Calculated properties

GGA-PBEsol predicts that SnNiCa (P4/nmm, no. 129) (remark: without LO-TO splitting) has a maximum zone-center phonon frequency (no LO-TO splitting) of 205 1/cm.
vdW-DF3-opt1 gives InAu3Ni (I4mm, no. 107) (under 10 GPa pressure) a N(E) within ~0.2 eV of EF of 0.484 states/eV per atom.
rev-vdW-DF2 predicts that BaSrHfS4 (Cmcm) has a formation energy from the elements of -2.11 eV/atom.
r²SCAN gives AlAuZr (Pnma, no. 62) a density of 9.480 g/cm^3, an average nearest-neighbour interatomic distance of 2.671 Å, a unit-cell parameter a of 6.688 Å, a b of 4.321 Å, a c lattice constant of 7.641 Å and an average Al-site bond length (10 nearest neighbors) of 2.876 Å.